r2SCAN+D3(BJ) predicts that As2Sb2Se3Te3 [P2/m] has a mean distance from the As site to its 6 nearest neighbours of 2.895 Å. HSE03 predicts that ScTaFeGe2 [C2/m] has a volume of 15.6 Å³ per atom. SG4 predicts that MgTaBi [P4/nmm] has a volume of 22.0 Å³ per atom. PBEsol predicts that TaCo4Cu [F-43m] (ε_biax = +3% in the (001) plane) has a density of 11.21 g/cm³, a mean distance to the nearest neighbour of 2.411 Å, a shortest distance from Ta to its first shell of neighbours of 2.662 Å, a longest distance from Ta to its first shell of neighbours of 2.850 Å and a strain normal to the (001) plane of -2.827 %. r2SCAN+D3(BJ) predicts that CdAs2S4 [R-3m] has a volume of 20.2 Å³ per atom. r2SCAN+rVV10 gives MgNb3Ir2NiIn2 [Amm2] an energy of formation of -0.29 eV per atom. WC gives InYSe2 [Cccm] (remark: doubtful: it includes the strain energy of another functional's geometry) an energy of formation of -1.16 eV per atom. HSE06 gives LiNbO3-type zinc metastannate (under uniaxial strain of +3.6% in the [1-100] direction) a calculated band gap of 2.98 eV. When unstrained ZnSnO3 (R3c) is measured, the band gap is 3.4 eV. HSE06 gives Heusler MnCo2Si (ε_biax = +1% in the (111) plane) a calculated band gap of 0.00 eV. When unstrained MnCo2Si (full-Heusler, Fm-3m) is measured, the band gap is 0 eV (metallic, no gap). N12 predicts that RbMgBiCl6 [P312] (pressure: 3 GPa) has a median energy of the optical transitions of 8.608 eV. TM predicts that gray arsenic [R-3m] (pressure: 0.5 GPa) has a calculated band gap of 0.00 eV. In the lab, As (amorphous) at ambient pressure shows a band gap of 1.18 eV (300 K). r2SCAN+D3(BJ) predicts that TiW2S8 [P-3m1] has a hole mass (harmonic mean over directions) of 0.749 m_e. r2SCAN predicts that AgAu5Sn4Sb4 [P-1] has a density of states within about 0.4 eV of the Fermi level of 0.391 states/eV per atom. N12 predicts that TiPt2S5Se [P3m1] has a calculated band gap of 0.00 eV. HISS gives PrRuSi [P4/nmm] a net moment of 0.82 μB per atom. LDA gives WRu4 [I4/m] (keeping the WAl4 lattice) a density of states within about 0.2 eV of the Fermi level of 1.203 states/eV per atom.